{"formula": "methylated amorphous SiO2 with 2.8 Si-CH3/nm² and 1.4 OH/nm² (model of SiOCH)", "case": "reaction O-H* + HfCp2Cl2 → O-Hf(C5H5)Cl2* + CpH (HfCp2Cl2 = dichlorobis(cyclopentadienyl)hafnium), 1.45 nm² cell", "xc": "optB88-vdW//r²SCAN+rVV10", "remark": "not checked against measurements; one patch of a glass that a learned potential made; the slab may have a lower form", "ΔEr for forming the adsorbed products from the non-interacting reactants [eV]": -1.22, "ΔE, separated reactants → separated products [eV]": -0.71, "E(separated products) − E(separated reactants), with the surface annealed [eV]": -0.84, "E_des of the gaseous product [eV]": 0.51}
{"formula": "amorphous In-Ga oxide (In:Ga = 2:1)", "case": "O atom (bonded to 2 In and 1 Ga; 3.49 Å from the defect) at an O vacancy holding one H (charge -1; as H on metal; the missing O was bonded to 2 In and 1 Ga; nearest metals In at 1.4 Å, In at 1.9 Å, Ga at 2.2 Å, In at 3.4 Å and In at 3.4 Å)", "xc": "r2SCAN meta-GGA", "remark": "such values missed their lab check; a learned potential made the glass; metals trap two of the electrons, and in HSE06 such forms are almost never as stable as charge +1", "¹⁷O quadrupole coupling constant (C_Q) [MHz]": 5.87, "EFG asymmetry parameter η": 0.31}